Q: What does r2SCAN meta-GGA give for SrCa<sub>2</sub>Pt<sub>9</sub> in R-3m?
A: The mean Bader basin volume (Sr) is 16.8 Å³, the mean Bader basin volume (Ca) is 12.7 Å³ and the mean Bader basin volume (Pt) is 20.1 Å³.